Calculated properties

formula  system  functional  remark  result
low-density non-crystalline InGaZnO$_4$ (mass density 5.53 g/cm³)  O atom (bonded to 2 Ga; 3.35 Å from the defect) at an O vacancy holding one H (charge +1; as H on metal; the missing O was bonded to 3 Ga and 1 Zn; nearest metals Ga at 2.1 Å, Zn at 2.2 Å, Ga at 2.4 Å, Ga at 2.5 Å and Ga at 3.1 Å)  DFT-r2SCAN  such values missed their lab check; a learned potential made the glass; the structure isn't a minimum in HSE06  quadrupole coupling C_Q of ¹⁷O 5.08 MHz; field-gradient asymmetry η 0.86
amorphous In-Ga-Zn-O (In:Ga:Zn = 1:2:1)  O atom (bonded to 2 In, 1 Ga and 1 Zn at 1.90 to 2.47 Å), non-defective cell, melt-quench realization 3  HSE06 on r2SCAN geometries  such values missed their lab check; a learned potential made the glass  quadrupole coupling C_Q of ¹⁷O 2.48 MHz
amorphous In-Ga-Zn oxide (In:Ga:Zn = 2:1:1)  O atom (bonded to 2 In and 1 Ga at 1.83 to 2.14 Å), defect-free, quenched sample 4  DFT-r2SCAN  such values missed their lab check; a learned potential made the glass  quadrupole coupling C_Q of ¹⁷O 6.30 MHz; field-gradient asymmetry η 0.51
amorphous In-Ga-Zn-O (In:Ga:Zn = 5:1:6)  O atom (bonded to 1 In and 3 Zn; 3.07 Å from the defect) at interstitial H (charge +1; as a hydroxyl; nearest metals Zn at 2.2 Å, Zn at 2.5 Å, In at 2.6 Å, In at 2.7 Å and Ga at 2.9 Å)  DFT-r2SCAN  such values missed their lab check; a learned potential made the glass  quadrupole coupling C_Q of ¹⁷O 3.41 MHz; field-gradient asymmetry η 0.36
amorphous In-Ga-Zn oxide (In:Ga:Zn = 2:1:2)  O atom (bonded to 1 Ga and 3 Zn; 3.67 Å from the defect) at interstitial H (charge +1; as a hydroxyl; nearest metals Zn at 2.5 Å, Zn at 2.5 Å, Zn at 2.5 Å, In at 2.6 Å and In at 2.7 Å)  DFT-r2SCAN  such values missed their lab check; a learned potential made the glass; the structure isn't a minimum in HSE06  quadrupole coupling C_Q of ¹⁷O 2.74 MHz; field-gradient asymmetry η 0.72
amorphous In-Ga-Zn-O (In:Ga:Zn = 10:1:1)  O atom (neighbours Ga at 1.93 Å (which has 4 O), In at 2.02 Å (5 O), In at 2.09 Å (5 O); 2.4 Å from the defect) at an O vacancy holding two H (charge 0; as two H on metals; the missing O was bonded to 2 In, 1 Ga and 1 Zn; nearest metals Ga at 2.2 Å, Zn at 2.2 Å, In at 2.2 Å, In at 2.3 Å and In at 3.6 Å)  LAK on r2SCAN geometries  such values missed their lab check; a learned potential made the glass  quadrupole coupling C_Q of ¹⁷O 5.78 MHz; field-gradient asymmetry η 0.28
amorphous In-Ga-Zn oxide (In:Ga:Zn = 2:2:1)  O atom (bonded to 3 In; 3.09 Å from the defect) at interstitial H (charge -1; as a hydroxyl; nearest metals Zn at 2.5 Å, In at 2.6 Å, In at 2.6 Å, Zn at 2.9 Å and Ga at 3.0 Å)  LAK on r2SCAN geometries  such values missed their lab check; a learned potential made the glass; metals trap two of the electrons, and in HSE06 such forms are almost never as stable as charge +1; includes a lasting rearrangement of the glass  quadrupole coupling C_Q of ¹⁷O 4.53 MHz
amorphous In-Ga-Zn oxide (In:Ga:Zn = 3:2:1)  O atom (bonded to 3 In and 1 Zn at 1.91 to 2.33 Å), defect-free, quenched sample 2  HSE06 on r2SCAN geometries  such values missed their lab check; a learned potential made the glass  quadrupole coupling C_Q of ¹⁷O -1.99 MHz
amorphous In-Zn oxide (In:Zn = 2:1)  O atom (bonded to 5 In at 2.22 to 2.62 Å), defect-free, quenched sample 1  LAK on r2SCAN geometries  such values missed their lab check; a learned potential made the glass  quadrupole coupling C_Q of ¹⁷O -1.01 MHz
glassy Ga$_2$O$_3$  O atom (bonded to 3 Ga; 2.80 Å from the defect) at an O vacancy holding two H (charge +2; as one H on metal and a hydroxyl; the missing O was bonded to 3 Ga; nearest metals Ga at 1.8 Å, Ga at 1.9 Å, Ga at 2.4 Å, Ga at 3.1 Å and Ga at 3.5 Å)  HSE06 on r2SCAN geometries  such values missed their lab check; a learned potential made the glass  quadrupole coupling C_Q of ¹⁷O 5.13 MHz
amorphous In-Ga-Zn oxide (In:Ga:Zn = 3:1:2)  O atom (bonded to 3 In and 1 Zn at 1.87 to 2.59 Å), defect-free, quenched sample 1  DFT-r2SCAN  such values missed their lab check; a learned potential made the glass  quadrupole coupling C_Q of ¹⁷O 4.09 MHz; field-gradient asymmetry η 0.07
amorphous In-Zn oxide (In:Zn = 1:3)  O atom (bonded to 3 In and 1 Zn at 2.07 to 2.24 Å), defect-free, quenched sample 1  DFT-r2SCAN  such values missed their lab check; a learned potential made the glass  quadrupole coupling C_Q of ¹⁷O 4.30 MHz; field-gradient asymmetry η 0.77
amorphous In-Ga-Zn-O (In:Ga:Zn = 4:2:3)  O atom (bonded to 4 In at 2.18 to 2.31 Å), non-defective cell, melt-quench realization 3  r2SCAN with semicore states  such values missed their lab check; a learned potential made the glass  quadrupole coupling C_Q of ¹⁷O -2.30 MHz
amorphous In-Ga oxide (In:Ga = 3:1)  O atom (bonded to 3 In and 1 Ga at 1.86 to 2.27 Å), defect-free, quenched sample 2  HSE06 on r2SCAN geometries  such values missed their lab check; a learned potential made the glass  quadrupole coupling C_Q of ¹⁷O -1.91 MHz
amorphous oxide of In and Zn in the atomic ratio 5:1  O atom (bonded to 3 In at 2.07 to 2.11 Å), non-defective cell, melt-quench realization 1  DFT-r2SCAN  such values missed their lab check; a learned potential made the glass  quadrupole coupling C_Q of ¹⁷O 7.89 MHz; field-gradient asymmetry η 0.30
amorphous In-Ga-Zn-O (In:Ga:Zn = 1:1:4)  O atom (bonded to 3 In and 1 Zn; 2.84 Å from the defect) at an O vacancy (charge +2; the missing O was bonded to 1 In, 1 Ga and 2 Zn; nearest metals Zn at 1.7 Å, Zn at 2.1 Å, Ga at 2.3 Å, In at 2.7 Å and Zn at 3.1 Å)  HSE06 on r2SCAN geometries  such values missed their lab check; a learned potential made the glass  quadrupole coupling C_Q of ¹⁷O 2.35 MHz